Calculated properties

When MoNi12Ge3 in P4/mmm is calculated with r2SCAN, the average QTAIM charge of Mo is 0.78 e, the average QTAIM charge of Ni is -0.11 e and the average QTAIM charge of Ge is 0.18 e.

When AuVO4 in Cc, monoclinic is calculated with r2SCAN+rVV10, the in-plane electron effective mass is 1.5 m0, the DOS effective mass md* of the conduction band is 5.3 m0, the conduction band effective density of states Nc at 300 K is 3e+20 per cm³, the CB1–CB2 separation is 0.30 eV, the mh* is 2.5 m0 and the effective hole mass in the layer plane is 2.1 m0.

When Ca2Pd5Bi in I4mm, tetragonal is calculated with r2SCAN, the Bi quadrupolar coupling constant CQ (absolute value) is 301 MHz and the highest NQR transition frequency for Bi is 50.2 MHz.

We ran r2SCAN+U+rVV10 on C14H28CoNa2O20 in P-1, triclinic and found that its magnetic moment per atom is 0.05 Bohr magnetons per atom.

When TiCuGaSi in P4/nmm, tetragonal is calculated with r2SCAN, the Vzz(Ti) is 0.13 ×10²¹ V/m², the EFG asymmetry parameter η at the Ti site is 0.00, the Ti quadrupolar coupling constant CQ (absolute value) is 0.749 MHz, the highest NQR transition frequency for Ti is 0.161 MHz, the Vzz(Cu) is -0.11 ×10²¹ V/m² and the EFG asymmetry parameter η at the Cu site is 0.00.

We ran r2SCAN on ZnGa2TeS3 in P1, triclinic and found that its ∂Eg/∂p is 73.9 meV/GPa, its calculated derivative of the band gap with respect to ln V is -3.46 eV, its calculated derivative of the smallest direct gap with respect to ln V is -3.46 eV and its bulk modulus is 46.8 GPa.

We ran r2SCAN+rVV10 on Ba3Bi2O in Cmcm (remark: metallic, and in good metals electrons carry most of the heat) and found that its ratio of bulk modulus to shear modulus is 1.76, its compressional wave velocity is 2.95 km s⁻¹, its S-wave velocity VS is 1.68 km s⁻¹, its mean sound speed is 1.86 km s⁻¹, its Debye characteristic temperature is 169 K and its amorphous limit of the lattice thermal conductivity is 0.33 W m⁻¹ K⁻¹.

When Ba2ScMoO6 in I4/mmm, tetragonal is calculated with r2SCAN+U, the effective mass of electrons is 1.30 m0.